Simulation summary

Compound, Symmetry, System, Functional, Remark, Result
Ge2SSe, -, 2D slab, DFT (r2SCAN), -, theoretical maximum bandgap in the neighbourhood of the Fermi energy 1.688 eV; theoretical ε(lowest unoccupied) − ε(highest occupied) 1.688 eV
tetragonal NiCoFeAl, "I4/mmm, tetragonal", -, revPBE, doubtful: it includes the strain energy of another functional's geometry, mixing energy relative to Fe2CoNi and Al2CoNi in the P4/mmm structure -39.48 meV per atom
(0001) hexagonal SnCu3 surface, "P63/mmc, hexagonal", 6.5 Å film, r2SCAN+D3(BJ), -, DOS within ~0.2 eV of EF 0.395 states/eV per atom
trigonal Cd2PI, "P3m1, trigonal", "P_i^0, 36-atom cell, from the pure elements", DFT (LDA), doubtful: it includes the strain energy of another functional's geometry, formation energy E_f 1.23 eV
ZrTiN2, R-3m, "neutral N vacancy, 28-atom cell", LAK, -, DOS within ~0.4 eV of EF 0.399 states/eV per atom
B2 CoAl, Pm-3m, -, PW91, -, DOS within ~0.2 eV of EF 0.407 states/eV per atom
AlIn5As6, Cm, "(010) surface, 12.7 Å film", DFT-PBEsol, -, ionization potential 4.95 eV
Nb2WMoSe8, Pmm2, "neutral Se vacancy (next to 2 Mo and 1 Nb), 24-atom cell, from the pure elements", r2SCAN+D3(BJ), "doubtful: the cells may differ in a second way, such as a distortion that only some of them made, so their differences needn't come from the stated change", formation energy E_f 3.07 eV
monoclinic mercury gallium selenide (HgGa2Se4), "C2, monoclinic", -, DFT-PBEsol, -, electron band mass 0.10 m₀
hexagonal Al2SeS, "P-6m2, hexagonal", "P_Se, 12.5% P", PBE+D3(BJ), doubtful, net spin magnetic moment per cell 0.999 Bohr magnetons
beta-nickel monoaluminide, -, -, optB88-vdW, -, DOS within ~0.4 eV of EF 0.416 states/eV per atom
MgNi2P, Pnma, "(100) surface, 9.6 Å film", DFT (r2SCAN), -, vacuum work function 3.44 eV